First-principles data

Task: estimate the PET-OMAD-S (machine-learned potential) result for In$_{2}$GaAlP$_{4}$ in Pm (uniaxial strain ∥ [010]: -1%) (remark: without LO-TO splitting).
Answer: top zone-centre optical mode 410 1/cm